Computed values

| compound | case | theory | remark | result |
|---|---|---|---|---|
| monoclinic HfO$_{2}$ | W incorporated on the Hf sublattice neighboring Ca incorporated on the Hf sublattice, ground-state configuration in each charge state | DD-r²SCAN | the supercell may bias an open shell's anisotropy; not checked against measurements | lowest eigenvalue of the elastic dipole tensor in charge state -1, with the Fermi level at the VBM (positive for lattice expansion) 1.2 eV; middle principal elastic dipole moment at charge -1, Fermi level at VBM (sign convention: positive expands the crystal) 2.6 eV; largest principal elastic dipole component, q = -1, Fermi level referenced to and set at the VBM (positive sign for lattice dilation) 7.9 eV |
| amorphous SiO$_{2}$ slab bearing 4.1 OH per square nanometer of surface | those unreacted O-H bonds that were held in place (2 per cell) around the step O-H* + O-Si(nPr)Cl2* → (O)2Si(nPr)Cl* + HCl (earlier: Si(nPr)Cl3 binds at O-H and loses Cl as HCl), A$_{cell}$ = 1.5 nm² | finite-field PBEsol | not checked against measurements; one small patch, and a learned potential made the glass; the product may have lower forms; each bond is taken as a local mode | total IR intensity of their stretching modes after the reaction step (electric field normal to the surface) 37 km/mol |